Simulation summary

| formula | system | functional | remark | log10 of the Eyring rate per bond in s⁻¹ (25 °C, 1 mol/L of etchant) |
|---|---|---|---|---|
| aqueous-phase scission by HF of the In–N linkage in the [In(OH)3–NH2]⁻ cluster representing InN in basic solution | plus 3 explicit H2O, etchant conc. 1 M, route beginning with attachment of the incoming group to the metal | ωB97M-V/C-PCM//B3LYP-D4 | this method missed its lab check; the metal has fewer neighbors than in many solids, so may react far more easily than its film; the metal may hold too few waters; ωB97M-V's barriers on metals are below measured ones | 6.3 |